Calculated properties

Crystal; Symmetry; Theory; Result
AlB₂N₃; R32; rVV10; E_form -0.87 eV atom⁻¹
TiWO₄; Pc; GGA-PBE; mean Ti-site bond distance (CN = 7) 2.076 Å